amorphous InGaZnO4 (cooled at 270 K/ps), In atom (bonded to 5 O; 3.97 Å from the defect) at an O vacancy (charge 0; the missing O was bonded to 1 In, 1 Ga and 2 Zn; nearest metals Ga at 1.7 Å, In at 1.8 Å, Zn at 2.5 Å, Zn at 2.6 Å and Ga at 3.4 Å)
functional: DFT-r2SCAN
remark: not checked against measurements; a learned potential made the glass; with the core hole its sign may differ
In 1s BE shift (initial state only) vs. mean In BE of the defect-free film: 0.33 eV
ΔE_B(In 1s, initial state) with respect to the same site in the defect-free cell: 0.08 eV